Mn2Co3Ge (P-3m1) by GGA-PBEsol → magnetic moment per atom 1.50 μ_B/atom
AlIn<sub>6</sub>Sb<sub>7</sub> (I-4m2, tetragonal), Ge replacing In (site 1 of 3), 1/12 substitution by HSE → theoretical E<sub>LUMO</sub> − E<sub>HOMO</sub> 0.000 eV
Cs3SbTe3 (R3m), Ge substituting for Sb, 1 in 4 by r²SCAN → substitution energy E<sub>sub</sub> 0.70 eV
orthorhombic YLaO<sub>3</sub>, Pb replacing Y, 1/8 substitution by TM → theoretical largest energy gap near the Fermi level 2.063 eV, theoretical E<sub>LUMO</sub> − E<sub>HOMO</sub> 0.000 eV
NiCoFeMn (100) surface (I-4m2, tetragonal), 5.2 Å thick film by HSE → WF 4.24 eV
TaCrGaC (P-6m2), neutral Ga-on-Cr antisite, 32-atom cell, from the pure elements by HSE (remark: doubtful: it includes the strain energy of another functional's geometry) → energy of formation 1.68 eV
Cu<sub>3</sub>YP<sub>2</sub> (C2/m, monoclinic) by GGA-PBEsol → DOS near E<sub>F</sub> (about ±0.4 eV) 0.252 states/eV per atom, Voigt–Reuss–Hill shear modulus 39.34 GPa, isotropic Young's modulus in the Voigt–Reuss–Hill (VRH) scheme 105.1 GPa, Poisson's ratio (Hill) 0.336, isotropic aggregate V<sub>P</sub> 4.926 km s⁻¹, transverse wave speed c<sub>T</sub> in a polycrystalline solid 2.450 km s⁻¹
FeMn<sub>2</sub>As (110) surface (F-43m, cubic), 4.0 Å thick film by LDA → WF 3.71 eV